Computed values

r²SCAN on r²SCAN+rVV10 geometries gives a surface Ti atom (bonded to 5 N, and to N of the adsorbate; level with the adsorbate-free surface's top heavy atom; one of 2 alike) beside intact adsorbed Hf(NMe2)4 on clean TiN(100) (coverage 0.86 per nm²) a Bader charge of Ti (ground state) of 1.87 e and a Bader charge of Ti (with the core hole, counting its charge) of 1.49 e.
r²SCAN on r²SCAN+rVV10 geometries predicts that a surface Ti atom (bonded to H and 8 Si, and to C of the adsorbate; level with the adsorbate-free surface's top heavy atom) beside reacted Ta(NMe2)5 (split into C8H24N4Ta (on Si and Ti) and C2H6N (on Ti)) on clean (001) face of TiSi2 in the C54 structure (coverage 0.64 per nm²) (remark: the thin slab distorts; the surface is metastable, as it has a lower form; other products may be lower) has a Bader charge of Ti (ground state) of 1.24 e and a Bader charge of Ti (with the core hole, counting its charge) of 0.83 e.
DFT (r2SCAN) predicts that a Ti atom (bonded to 1 O at 1.93 Å and 5 N at 2.06 to 2.26 Å; in the electrode's outer plane) in a stack of monoclinic HfO2(010) between TiN(001) electrodes with 7.5 more O per nm² (remark: one small model of the interface) has a Bader charge of Ti (ground state) of 2.05 e.